Task: estimate the HSE06 result for an O vacancy with added H near the interface of amorphous HfO2 on amorphous SiO2 (2.0 Å into the amorphous HfO2 from interface 1) (remark: one site in one model; shallow levels aren't counted; the passivant doesn't stay bonded at the defect; a nearby site is lower; a lower state of another sort isn't counted; includes a wider rearrangement of the stack).
Answer: stable charge with the Fermi level at the VBM of amorphous HfO2 3 e and stable charge with the Fermi level at the CBM of amorphous HfO2 -3 e

Task: estimate the optB88-vdW//rev-vdW-DF2 result for CH3CH2I* → CH2CH2I* + H* on Ru(0001) precovered with 9.8 O/nm² (cell cross-section 1.02 nm^2) (remark: the same calculation in rev-vdW-DF2 missed its lab check on clean surfaces' barriers; the barrier may be too high, as the path starts above the reactants' lowest state).
Answer: activation barrier from the adsorbed reactant 1.38 eV and reverse activation barrier from the separately adsorbed products 0.55 eV